Simulation summary

Calculations on O substituting for F in CaF2 (Fm-3m) (1 in 16) with optB88-vdW yield a net spin magnetization integrated over the cell of 1 μB and a largest local spin magnetic moment μ_spin of 0.866 μB.
With DFT (PBE), we obtain for the (11-20) face of CoAg (R-3m) (6.8 Å film) a mean NN distance of 2.509 Å, a slab thickness d between the centres of the outermost atoms of 5.745 Å and a minimum atomic pair distance r_min of 2.270 Å.
Calculations on inverse perovskite Sc3InN with DFT-LDA yield a D(E) averaged from about 0.4 eV below to about 0.4 eV above E_F of 0.456 states/eV per atom.
Calculations on a (001)-oriented film of CrB (about 7 Å thick) with DFT (PBE) (remark: doubtful) yield a unit cell dimension a of 2.924 Å, a b lattice parameter of 7.835 Å, a mean NN distance of 1.943 Å and a vertical distance between the top and bottom atoms of 5.841 Å.